{"compound": "In3Al3P5As", "space_group": "P1, no. 1", "system": "Cd substituting for In (Cd(In)) (site 2 of 3), on 1 of 6 sublattice sites", "method": "SCAN", "remark": "doubtful: it includes the strain energy of another functional's geometry", "substitution energy E_sub [eV]": 1.23}
{"compound": "PdCuGaO4", "space_group": "Imma, no. 74", "system": "neutral vacancy on the Ga sublattice (V(Ga)), 28-site supercell", "method": "PBEsol", "net spin magnetization integrated over the cell [μB]": 3, "max. atomic spin moment ms [μB]": 0.409}
{"compound": "LaPdIn", "space_group": "P-62m", "system": "(10-10) surface, 19.7 Å film", "method": "HSE06", "mean density of states in a window of roughly ±0.2 eV centred on EF [states/eV per atom]": 0.637}
{"compound": "Mn3CrAl4B4", "space_group": "Cm, no. 8", "method": "PET-OMat-S (machine-learned potential)", "mean atomic volume [Å³/atom]": 11.2}
{"compound": "SrCaAuAl", "space_group": "Amm2, no. 38", "system": "(1 1 0) face, thickness t = 9.4 Å", "method": "r2SCAN+D3(BJ)+SOC", "remark": "doubtful: it includes the strain energy of another functional's geometry", "surface formation energy [J m-2]": 0.79}
{"compound": "La3NbO7", "space_group": "Cmcm, no. 63", "system": "Ca substituting for La (Ca(La)) (4-fold site), dopant: Ca, 16.7%", "method": "HSE06", "net spin magnetization integrated over the cell [μB]": 1}
{"compound": "Cs2NbCl4I2", "space_group": "I4/mmm, no. 139", "method": "r2SCAN-L", "calculated band-gap energy [eV]": 0.00}
{"compound": "MoPt3", "space_group": "P63/mmc, no. 194", "method": "HSE06", "mean density of states in a window of roughly ±0.4 eV centred on EF [states/eV per atom]": 0.507, "G_VRH [GPa]": 113.0, "isotropic Young's modulus in the Voigt–Reuss–Hill (VRH) scheme [GPa]": 300.8, "elastic modulus C11 [GPa]": 471.3, "elastic modulus C12 [GPa]": 238.5, "elastic modulus C13 [GPa]": 190.7}
{"compound": "RbSc5Te8", "space_group": "C2/m, no. 12", "method": "PBEsol", "remark": "doubtful: it relaxed to a cell whose proportions differ from the given one's by over 8%", "calculated energy of the lowest unoccupied state relative to the highest occupied state [eV]": 0.101}
{"compound": "AgCrTe2", "space_group": "R-3m, no. 166", "system": "(10-10) face, thickness t = 4.5 Å", "method": "HSE06", "magnetic moment [μB per atom]": 0.81}
{"compound": "Mg2ZnO3", "system": "slab cut parallel to the (001) plane, approximately 13 Å thick, {100} in cubic notation, with copper replacing the outermost zinc", "method": "r²SCAN", "work function [eV]": 5.38}
{"compound": "breyite (calcium metasilicate)", "space_group": "P-1, no. 2", "system": "In substituting for Ca (In(Ca)) (site 3 of 3), on 1 of 6 sublattice sites", "method": "PBEsol", "substitution energy E_sub [eV]": 5.26}
{"compound": "MgMnSn", "space_group": "P4/nmm, no. 129", "system": "In substituting for Sn (In(Sn)), on 1 of 8 sublattice sites", "method": "HSE06", "mean density of states in a window of roughly ±0.4 eV centred on EF [states/eV per atom]": 0.269, "spin polarization near EF [%]": -10.27, "net spin magnetization integrated over the cell [μB]": 33.48, "max. atomic spin moment ms [μB]": 4.401}
{"compound": "fluorite-type cobalt disilicide", "space_group": "Fm-3m, no. 225", "system": "Ni substituting for Si (Ni(Si)), on 1 of 32 sublattice sites", "method": "HSE06", "substitution energy E_sub [eV]": 1.72}
{"compound": "V4AuAsN2", "space_group": "P-6m2, no. 187", "system": "(11-20) face, thickness t = 4.5 Å", "method": "r2SCAN+SOC", "work function [eV]": 4.41}
{"compound": "Al5P2Sb3", "space_group": "I-4m2, no. 119", "system": "(1 0 0) face, thickness t = 6.2 Å", "method": "HSE12s", "calculated Eg (direct) [eV]": 0.641}
{"compound": "CdZn3S3Se", "space_group": "P3m1", "system": "Hg substituting for Cd (next to 4 S), 1 in 8", "method": "r²SCAN", "substitution energy E_sub [eV]": 1.21}
{"compound": "Y2NiN2", "space_group": "I4/mmm, no. 139", "system": "Mn substituting for Ni (Mn(Ni)), on 1 of 5 sublattice sites", "method": "r²SCAN", "mean density of states in a window of roughly ±0.4 eV centred on EF [states/eV per atom]": 0.235, "spin polarization near EF [%]": -36.76, "net spin magnetization integrated over the cell [μB]": 3.226, "max. atomic spin moment ms [μB]": 3.289}
{"compound": "Co2PdSi2", "space_group": "P4/mbm, no. 127", "method": "PET-OMat-S (machine-learned potential)", "remark": "without LO-TO splitting", "maximum zone-center phonon frequency (no LO-TO splitting) [cm⁻¹]": 412}
{"compound": "TiMoAuAl", "space_group": "Pmmm, no. 47", "system": "Hf substituting for Ti (Hf(Ti)), on 1 of 8 sublattice sites", "method": "r2SCAN+SOC", "remark": "doubtful: it includes the strain energy of another functional's geometry", "substitution energy E_sub [eV]": 0.28}
{"compound": "Sc2Ti2CBi2", "space_group": "I4/mmm, no. 139", "system": "(0 0 1) face, thickness t = 22.3 Å", "method": "PET-MAD-S 1.6 (machine-learned potential)", "surface formation energy [J m-2]": 0.49}
{"compound": "Rb2Se5", "space_group": "C2/m, no. 12", "system": "(0 1 0) face, thickness t = 21.2 Å", "method": "PBEsol", "surface formation energy [J m-2]": 0.26}
{"compound": "In8N3As5", "space_group": "I-4m2", "system": "Sb substituting for As (site 2 of 2), 1 in 10", "method": "PET-MAD-S 1.6 (machine-learned potential)", "substitution energy E_sub [eV]": 0.96}
{"compound": "ZrIrSn", "space_group": "P-62c, no. 190", "system": "Al substituting for Sn (Al(Sn)), on 1 of 12 sublattice sites", "method": "r²SCAN", "unit-cell parameter a [Å]": 7.332, "c [Å]": 7.357, "mean distance between the dopant and its 4 nearest neighbours [Å]": 2.611, "lattice volume change on a per-atom basis [%]": -0.766}
{"compound": "Be2HgZnTe4", "space_group": "P3m1", "system": "(11-20) surface, 6.3 Å film", "method": "r²SCAN", "E_vac − E_VBM [eV]": 5.65}
{"compound": "CoAu5In4", "space_group": "Cm, no. 8", "system": "(0 1 0) face, thickness t = 6.6 Å", "method": "PBEsol", "remark": "doubtful", "mean density of states in a window of roughly ±0.2 eV centred on EF [states/eV per atom]": 0.601, "spin polarization near EF [%]": -20.83, "max. atomic spin moment ms [μB]": 1.318}
{"compound": "Y6In2C", "space_group": "Fm-3m, no. 225", "system": "(1 1 1) face, thickness t = 22.4 Å", "method": "r²SCAN", "surface formation energy [J m-2]": 1.03}
{"compound": "Ca2MgPAs", "space_group": "Cmc21, no. 36", "method": "OFR2", "calculated band-gap energy [eV]": 1.53}
{"compound": "HfW2TiSi4", "space_group": "Pm, no. 6", "system": "Ga substituting for Si (Ga(Si)) (site 1 of 4), on 1 of 16 sublattice sites", "method": "r²SCAN", "unit-cell parameter a [Å]": 4.893, "cell parameter along the b axis [Å]": 4.005, "c [Å]": 6.160, "mean distance between the dopant and its 10 nearest neighbours [Å]": 2.680, "lattice volume change on a per-atom basis [%]": 0.484}
{"compound": "InSn2", "space_group": "I4/mmm, no. 139", "method": "WC", "mean atomic volume [Å³/atom]": 26.7}
{"compound": "GaAl3As2Sb2", "space_group": "Cm", "method": "TM", "ΔEf [eV per atom]": -0.18}
{"compound": "NaBa3RuO6", "space_group": "R-3c", "system": "Cs substituting for Ba, 1 in 12", "method": "HSE06", "remark": "not the ground state; doubtful: it includes the strain energy of another functional's geometry", "substitution energy E_sub [eV]": 4.99}